{"compound": "gas-phase abstraction Ru(EtCp)2 + OH → Ru(cyclo[C(CH2CH2)CHCHCHCH])(EtCp) + H2O", "method": "transition-state theory with Eckart tunneling on PBE0-D3(BJ)//ωB97X-D3(BJ)", "remark": "not checked against measurements", "base-10 logarithm of the limiting high-pressure rate constant k_∞ in cm³ molecule⁻¹ s⁻¹ at 100 °C": -11.0, "base-10 logarithm of the limiting high-pressure rate constant k_∞ in cm³ molecule⁻¹ s⁻¹ at 200 °C": -11.4, "base-10 logarithm of the limiting high-pressure rate constant k_∞ in cm³ molecule⁻¹ s⁻¹ at 300 °C": -11.7, "base-10 logarithm of the limiting high-pressure rate constant k_∞ in cm³ molecule⁻¹ s⁻¹ at 400 °C": -11.9}
{"compound": "MoOF4 + SiH2Cl2 → MoOClF3 + SiH2ClF (gas-phase ligand exchange)", "method": "transition-state theory with Eckart tunneling on CCSD(T)//ωB97X-D3(BJ)", "remark": "not checked against measurements; its basis overbinds saddles with such heavy atoms, so the barrier is probably too low", "base-10 logarithm of the limiting high-pressure rate constant k_∞ in cm³ molecule⁻¹ s⁻¹ at 100 °C": -21.4, "base-10 logarithm of the limiting high-pressure rate constant k_∞ in cm³ molecule⁻¹ s⁻¹ at 200 °C": -19.9, "base-10 logarithm of the limiting high-pressure rate constant k_∞ in cm³ molecule⁻¹ s⁻¹ at 300 °C": -18.9, "base-10 logarithm of the limiting high-pressure rate constant k_∞ in cm³ molecule⁻¹ s⁻¹ at 400 °C": -18.2}
{"compound": "protolytic elimination of HI from TaI5 + CH3OH to form Ta(CH3O)I4 in the gas phase", "method": "transition-state theory with Eckart tunneling on PBE0-D3(BJ)//ωB97X-D3(BJ)", "remark": "the same calculation in ωB97M-V missed its lab check on rates", "base-10 logarithm of the limiting high-pressure rate constant k_∞ in cm³ molecule⁻¹ s⁻¹ at 100 °C": -13.9, "base-10 logarithm of the limiting high-pressure rate constant k_∞ in cm³ molecule⁻¹ s⁻¹ at 200 °C": -13.9, "base-10 logarithm of the limiting high-pressure rate constant k_∞ in cm³ molecule⁻¹ s⁻¹ at 300 °C": -13.9, "base-10 logarithm of the limiting high-pressure rate constant k_∞ in cm³ molecule⁻¹ s⁻¹ at 400 °C": -13.9}
{"compound": "SiH2I2 + SiH4 → SiH3SiHI2 + H2 (silylation, gas phase)", "method": "transition-state theory with Eckart tunneling on PBE0-D3(BJ)//ωB97X-D3(BJ)", "remark": "not checked against measurements", "base-10 logarithm of the limiting high-pressure rate constant k_∞ in cm³ molecule⁻¹ s⁻¹ at 100 °C": -46.1, "base-10 logarithm of the limiting high-pressure rate constant k_∞ in cm³ molecule⁻¹ s⁻¹ at 200 °C": -39.2, "base-10 logarithm of the limiting high-pressure rate constant k_∞ in cm³ molecule⁻¹ s⁻¹ at 300 °C": -34.6, "base-10 logarithm of the limiting high-pressure rate constant k_∞ in cm³ molecule⁻¹ s⁻¹ at 400 °C": -31.3}
{"compound": "gas-phase reaction WCl5 + Si(NH2)4 → W(NHSi(NH2)3)Cl4 + HCl", "system": "second reactant: a molecular model of an amino group; surface modeled: silicon nitride", "method": "transition-state theory with Eckart tunneling on ωB97M-V//ωB97X-D3(BJ) (ωB97X-V for some structures)", "remark": "not checked against measurements; another of the model's groups binds in the highest saddle, which may lie too low; a far lower saddle may exist; overstated, as the saddle lies below the reactants; strong spin-orbit coupling is left out", "base-10 logarithm of the limiting high-pressure rate constant k_∞ in cm³ molecule⁻¹ s⁻¹ at 100 °C": -13.2, "base-10 logarithm of the limiting high-pressure rate constant k_∞ in cm³ molecule⁻¹ s⁻¹ at 200 °C": -13.7, "base-10 logarithm of the limiting high-pressure rate constant k_∞ in cm³ molecule⁻¹ s⁻¹ at 300 °C": -14.1, "base-10 logarithm of the limiting high-pressure rate constant k_∞ in cm³ molecule⁻¹ s⁻¹ at 400 °C": -14.3}
{"compound": "the gas-phase reaction CH3CH2SH + cyclo[OSiH2OSiH2OSiH2OSiH2] → CH3CH2SSiH2OSiH2OSiH2OSiH2OH", "system": "second reactant: a molecular model of a siloxane ring of four Si; surface modeled: silica", "method": "transition-state theory with Eckart tunneling on ωB97M-V//ωB97X-D3(BJ)", "remark": "not checked against measurements", "base-10 logarithm of the limiting high-pressure rate constant k_∞ in cm³ molecule⁻¹ s⁻¹ at 100 °C": -34.3, "base-10 logarithm of the limiting high-pressure rate constant k_∞ in cm³ molecule⁻¹ s⁻¹ at 200 °C": -30.4, "base-10 logarithm of the limiting high-pressure rate constant k_∞ in cm³ molecule⁻¹ s⁻¹ at 300 °C": -27.8, "base-10 logarithm of the limiting high-pressure rate constant k_∞ in cm³ molecule⁻¹ s⁻¹ at 400 °C": -26.0}
{"compound": "gas-phase abstraction WH2Cp2 + CH3 → WHCp2 + CH4", "method": "transition-state theory with Eckart tunneling on ωB97M-V//ωB97X-D3(BJ)", "remark": "not checked against measurements; strong spin-orbit coupling is left out", "base-10 logarithm of the limiting high-pressure rate constant k_∞ in cm³ molecule⁻¹ s⁻¹ at 100 °C": -13.8, "base-10 logarithm of the limiting high-pressure rate constant k_∞ in cm³ molecule⁻¹ s⁻¹ at 200 °C": -13.4, "base-10 logarithm of the limiting high-pressure rate constant k_∞ in cm³ molecule⁻¹ s⁻¹ at 300 °C": -13.2, "base-10 logarithm of the limiting high-pressure rate constant k_∞ in cm³ molecule⁻¹ s⁻¹ at 400 °C": -13.0}
{"compound": "gas-phase protolysis Ru(EtCp)2 + HCOOH → Ru(EtCp)(HCOO) + EtCpH", "system": "EtCpH: 1-ethylcyclopentadiene", "method": "transition-state theory with Eckart tunneling on PW6B95-D3(BJ)//ωB97X-D3(BJ)", "remark": "the same calculation in ωB97M-V missed its lab check on rates", "base-10 logarithm of the limiting high-pressure rate constant k_∞ in cm³ molecule⁻¹ s⁻¹ at 100 °C": -38.1, "base-10 logarithm of the limiting high-pressure rate constant k_∞ in cm³ molecule⁻¹ s⁻¹ at 200 °C": -33.1, "base-10 logarithm of the limiting high-pressure rate constant k_∞ in cm³ molecule⁻¹ s⁻¹ at 300 °C": -29.9, "base-10 logarithm of the limiting high-pressure rate constant k_∞ in cm³ molecule⁻¹ s⁻¹ at 400 °C": -27.6}
{"compound": "formation of SiH2ClSiCl3 from SiCl4 and SiH2 via gas-phase insertion", "method": "transition-state theory with Eckart tunneling on ωB97M-V//ωB97X-D3(BJ)", "remark": "this method missed its lab check on rates; overstated, as the saddle lies below the reactants; may be far slower at low pressure", "base-10 logarithm of the limiting high-pressure rate constant k_∞ in cm³ molecule⁻¹ s⁻¹ at 100 °C": -13.2, "base-10 logarithm of the limiting high-pressure rate constant k_∞ in cm³ molecule⁻¹ s⁻¹ at 200 °C": -13.2, "base-10 logarithm of the limiting high-pressure rate constant k_∞ in cm³ molecule⁻¹ s⁻¹ at 300 °C": -13.2, "base-10 logarithm of the limiting high-pressure rate constant k_∞ in cm³ molecule⁻¹ s⁻¹ at 400 °C": -13.2}
{"compound": "gas-phase protolysis WH2Cp2 + HCOOH → WH(HCOO)Cp2 + H2", "method": "transition-state theory with Eckart tunneling on ωB97M-V//ωB97X-D3(BJ)", "remark": "this method missed its lab check on rates", "base-10 logarithm of the limiting high-pressure rate constant k_∞ in cm³ molecule⁻¹ s⁻¹ at 100 °C": -34.8, "base-10 logarithm of the limiting high-pressure rate constant k_∞ in cm³ molecule⁻¹ s⁻¹ at 200 °C": -30.4, "base-10 logarithm of the limiting high-pressure rate constant k_∞ in cm³ molecule⁻¹ s⁻¹ at 300 °C": -27.4, "base-10 logarithm of the limiting high-pressure rate constant k_∞ in cm³ molecule⁻¹ s⁻¹ at 400 °C": -25.3}
{"compound": "the gas-phase abstraction SiHCl3 + SiCl3 → SiHCl2 + SiCl4", "method": "transition-state theory with Eckart tunneling on PBE0-D3(BJ)//ωB97X-D3(BJ)", "base-10 logarithm of the limiting high-pressure rate constant k_∞ in cm³ molecule⁻¹ s⁻¹ at 100 °C": -22.1, "base-10 logarithm of the limiting high-pressure rate constant k_∞ in cm³ molecule⁻¹ s⁻¹ at 200 °C": -20.4, "base-10 logarithm of the limiting high-pressure rate constant k_∞ in cm³ molecule⁻¹ s⁻¹ at 300 °C": -19.3, "base-10 logarithm of the limiting high-pressure rate constant k_∞ in cm³ molecule⁻¹ s⁻¹ at 400 °C": -18.4}
{"compound": "gas-phase abstraction from TaF5 by CH3 to form TaF4 and CH3F", "method": "transition-state theory with Eckart tunneling on r²SCAN-D4//ωB97X-D3(BJ)", "remark": "not checked against measurements; strong spin-orbit coupling is left out", "base-10 logarithm of the limiting high-pressure rate constant k_∞ in cm³ molecule⁻¹ s⁻¹ at 100 °C": -30.3, "base-10 logarithm of the limiting high-pressure rate constant k_∞ in cm³ molecule⁻¹ s⁻¹ at 200 °C": -26.4, "base-10 logarithm of the limiting high-pressure rate constant k_∞ in cm³ molecule⁻¹ s⁻¹ at 300 °C": -23.9, "base-10 logarithm of the limiting high-pressure rate constant k_∞ in cm³ molecule⁻¹ s⁻¹ at 400 °C": -22.1}
{"compound": "gas-phase abstraction from NbF5 by atomic hydrogen to form NbF4 and HF", "method": "transition-state theory with Eckart tunneling on PW6B95-D3(BJ)//ωB97X-D3(BJ)", "remark": "not checked against measurements", "base-10 logarithm of the limiting high-pressure rate constant k_∞ in cm³ molecule⁻¹ s⁻¹ at 100 °C": -18.3, "base-10 logarithm of the limiting high-pressure rate constant k_∞ in cm³ molecule⁻¹ s⁻¹ at 200 °C": -16.6, "base-10 logarithm of the limiting high-pressure rate constant k_∞ in cm³ molecule⁻¹ s⁻¹ at 300 °C": -15.5, "base-10 logarithm of the limiting high-pressure rate constant k_∞ in cm³ molecule⁻¹ s⁻¹ at 400 °C": -14.8}
{"compound": "formation of BCl2SiClF2 from BCl3 and SiF2 via gas-phase insertion", "method": "transition-state theory with Eckart tunneling on CCSD(T)//ωB97X-D3(BJ)", "remark": "the same calculation in ωB97M-V missed its lab check on rates; may be far slower at low pressure", "base-10 logarithm of the limiting high-pressure rate constant k_∞ in cm³ molecule⁻¹ s⁻¹ at 100 °C": -17.1, "base-10 logarithm of the limiting high-pressure rate constant k_∞ in cm³ molecule⁻¹ s⁻¹ at 200 °C": -16.4, "base-10 logarithm of the limiting high-pressure rate constant k_∞ in cm³ molecule⁻¹ s⁻¹ at 300 °C": -15.9, "base-10 logarithm of the limiting high-pressure rate constant k_∞ in cm³ molecule⁻¹ s⁻¹ at 400 °C": -15.6}
{"compound": "gas-phase addition pathway from RuO4 + H2O to RuO3(OH)2", "method": "transition-state theory with Eckart tunneling on PBE0-D3(BJ)//ωB97X-D3(BJ)", "remark": "not checked against measurements; may be far slower at low pressure", "base-10 logarithm of the limiting high-pressure rate constant k_∞ in cm³ molecule⁻¹ s⁻¹ at 100 °C": -30.3, "base-10 logarithm of the limiting high-pressure rate constant k_∞ in cm³ molecule⁻¹ s⁻¹ at 200 °C": -26.6, "base-10 logarithm of the limiting high-pressure rate constant k_∞ in cm³ molecule⁻¹ s⁻¹ at 300 °C": -24.1, "base-10 logarithm of the limiting high-pressure rate constant k_∞ in cm³ molecule⁻¹ s⁻¹ at 400 °C": -22.4}
{"compound": "gas-phase oxygen transfer Ir(acac) + N2O → IrO(acac) + N2", "system": "acac: acetylacetonate", "method": "transition-state theory with Eckart tunneling on PW6B95-D3(BJ)//ωB97X-D3(BJ)", "remark": "the same calculation in ωB97M-V missed its lab check on rates; in ωB97M-V at 300 °C it's limited by collisions, so only an upper bound; needs a change of spin, so may be far slower; overstated, as the saddle lies below the reactants; strong spin-orbit coupling is left out", "decadic logarithm of the infinite-pressure rate coefficient in cm³ s⁻¹ molecule⁻¹ for the singlet route at 100 °C": -9.4, "decadic logarithm of the infinite-pressure rate coefficient in cm³ s⁻¹ molecule⁻¹ for the singlet route at 200 °C": -9.4, "decadic logarithm of the infinite-pressure rate coefficient in cm³ s⁻¹ molecule⁻¹ for the singlet route at 300 °C": -9.4, "decadic logarithm of the infinite-pressure rate coefficient in cm³ s⁻¹ molecule⁻¹ for the singlet route at 400 °C": -9.6}
{"compound": "MoOF4 + SiH(CH3)3 → MoH(O)F3 + SiF(CH3)3 (gas-phase ligand exchange)", "method": "transition-state theory with Eckart tunneling on PBE0-D3(BJ)//ωB97X-D3(BJ)", "remark": "not checked against measurements; part of the path wasn't followed, so the barrier may be higher", "base-10 logarithm of the limiting high-pressure rate constant k_∞ in cm³ molecule⁻¹ s⁻¹ at 100 °C": -23.3, "base-10 logarithm of the limiting high-pressure rate constant k_∞ in cm³ molecule⁻¹ s⁻¹ at 200 °C": -21.6, "base-10 logarithm of the limiting high-pressure rate constant k_∞ in cm³ molecule⁻¹ s⁻¹ at 300 °C": -20.4, "base-10 logarithm of the limiting high-pressure rate constant k_∞ in cm³ molecule⁻¹ s⁻¹ at 400 °C": -19.5}
{"compound": "the gas-phase abstraction RuCl4 + H → RuCl3 + HCl", "method": "transition-state theory with Eckart tunneling on ωB97M-V//ωB97X-D3(BJ)", "remark": "not checked against measurements; in ωB97M-V at 300 °C it's limited by collisions, so only an upper bound; a ground state's spin is unsure; needs a change of spin, so may be far slower; a far lower saddle may exist; overstated, as the saddle lies below the reactants", "log10 of the second-order rate constant (cm^3 molecule^-1 s^-1) for the S = 3/2 pathway at 100 °C in the infinite-pressure limit": -8.7, "log10 of the second-order rate constant (cm^3 molecule^-1 s^-1) for the S = 3/2 pathway at 200 °C in the infinite-pressure limit": -8.6, "log10 of the second-order rate constant (cm^3 molecule^-1 s^-1) for the S = 3/2 pathway at 300 °C in the infinite-pressure limit": -8.6, "log10 of the second-order rate constant (cm^3 molecule^-1 s^-1) for the S = 3/2 pathway at 400 °C in the infinite-pressure limit": -8.5}
{"compound": "gas-phase reaction H2O + cyclo[CH2SiH2CH2SiH2] → CH3SiH2CH2SiH2OH", "system": "second reactant: a molecular model of a carbosilane ring of two Si; surface modeled: a low-k organosilicate", "method": "transition-state theory with Eckart tunneling on r²SCAN-D4//ωB97X-D3(BJ)", "remark": "not checked against measurements", "base-10 logarithm of the limiting high-pressure rate constant k_∞ in cm³ molecule⁻¹ s⁻¹ at 100 °C": -29.9, "base-10 logarithm of the limiting high-pressure rate constant k_∞ in cm³ molecule⁻¹ s⁻¹ at 200 °C": -26.4, "base-10 logarithm of the limiting high-pressure rate constant k_∞ in cm³ molecule⁻¹ s⁻¹ at 300 °C": -24.1, "base-10 logarithm of the limiting high-pressure rate constant k_∞ in cm³ molecule⁻¹ s⁻¹ at 400 °C": -22.4}
{"compound": "gas-phase abstraction Ru(EtCp)(dmpd) + CH3 → Ru(cyclo[C(CH2CH2)CHCHCHCH])(dmpd) + CH4", "system": "dmpd: 2,4-dimethylpentadienyl", "method": "transition-state theory with Eckart tunneling on ωB97M-V//ωB97X-D3(BJ)", "remark": "not checked against measurements", "base-10 logarithm of the limiting high-pressure rate constant k_∞ in cm³ molecule⁻¹ s⁻¹ at 100 °C": -20.6, "base-10 logarithm of the limiting high-pressure rate constant k_∞ in cm³ molecule⁻¹ s⁻¹ at 200 °C": -19.2, "base-10 logarithm of the limiting high-pressure rate constant k_∞ in cm³ molecule⁻¹ s⁻¹ at 300 °C": -18.2, "base-10 logarithm of the limiting high-pressure rate constant k_∞ in cm³ molecule⁻¹ s⁻¹ at 400 °C": -17.5}
{"compound": "the gas-phase reaction Si(CH3)3(N(CH3)2) + SiH3NHSiH3 → Si(CH3)3(N(SiH3)2) + HN(CH3)2", "system": "second reactant: a molecular model of an imide bridge; surface modeled: silicon nitride", "method": "transition-state theory with Eckart tunneling on r²SCAN-D4//ωB97X-D3(BJ)", "remark": "not checked against measurements", "base-10 logarithm of the limiting high-pressure rate constant k_∞ in cm³ molecule⁻¹ s⁻¹ at 100 °C": -31.8, "base-10 logarithm of the limiting high-pressure rate constant k_∞ in cm³ molecule⁻¹ s⁻¹ at 200 °C": -28.6, "base-10 logarithm of the limiting high-pressure rate constant k_∞ in cm³ molecule⁻¹ s⁻¹ at 300 °C": -26.6, "base-10 logarithm of the limiting high-pressure rate constant k_∞ in cm³ molecule⁻¹ s⁻¹ at 400 °C": -25.1}
{"compound": "gas-phase reaction CH3CH2SH + Si(OH)3(Si(OH)3) → SiH(OH)3 + Si(OH)3(SCH2CH3)", "system": "second reactant: a molecular model of an oxygen vacancy, which is an Si-Si bond; surface modeled: silica", "method": "transition-state theory with Eckart tunneling on PW6B95-D3(BJ)//ωB97X-D3(BJ)", "remark": "not checked against measurements", "base-10 logarithm of the limiting high-pressure rate constant k_∞ in cm³ molecule⁻¹ s⁻¹ at 100 °C": -38.5, "base-10 logarithm of the limiting high-pressure rate constant k_∞ in cm³ molecule⁻¹ s⁻¹ at 200 °C": -33.7, "base-10 logarithm of the limiting high-pressure rate constant k_∞ in cm³ molecule⁻¹ s⁻¹ at 300 °C": -30.6, "base-10 logarithm of the limiting high-pressure rate constant k_∞ in cm³ molecule⁻¹ s⁻¹ at 400 °C": -28.4}
{"compound": "gas-phase reaction Hf(CH3O)(MeCp)2(CH3) + HOSiH2OSiH2OH → Hf(OSiH2OSiH2OH)(CH3O)(MeCp)2 + CH4", "system": "second reactant: a molecular model of a pair of neighbouring silanols; surface modeled: silica", "method": "transition-state theory with Eckart tunneling on ωB97M-V//ωB97X-D3(BJ)", "remark": "not checked against measurements; a proton relay through the neighboring OH wasn't searched, and can be far lower", "base-10 logarithm of the limiting high-pressure rate constant k_∞ in cm³ molecule⁻¹ s⁻¹ at 100 °C": -19.4, "base-10 logarithm of the limiting high-pressure rate constant k_∞ in cm³ molecule⁻¹ s⁻¹ at 200 °C": -19.2, "base-10 logarithm of the limiting high-pressure rate constant k_∞ in cm³ molecule⁻¹ s⁻¹ at 300 °C": -19.1, "base-10 logarithm of the limiting high-pressure rate constant k_∞ in cm³ molecule⁻¹ s⁻¹ at 400 °C": -18.9}
{"compound": "the gas-phase abstraction Ru(cymene)(tmm) + OH → Ru(cyclo[C(CH(CH3)2)CHCHC(CH2)CHCH])(tmm) + H2O", "system": "cymene: p-cymene, tmm: trimethylenemethane", "method": "transition-state theory with Eckart tunneling on ωB97M-V//ωB97X-D3(BJ)", "remark": "not checked against measurements; overstated, as the saddle lies below the reactants", "base-10 logarithm of the limiting high-pressure rate constant k_∞ in cm³ molecule⁻¹ s⁻¹ at 100 °C": -9.6, "base-10 logarithm of the limiting high-pressure rate constant k_∞ in cm³ molecule⁻¹ s⁻¹ at 200 °C": -10.3, "base-10 logarithm of the limiting high-pressure rate constant k_∞ in cm³ molecule⁻¹ s⁻¹ at 300 °C": -10.8, "base-10 logarithm of the limiting high-pressure rate constant k_∞ in cm³ molecule⁻¹ s⁻¹ at 400 °C": -11.2}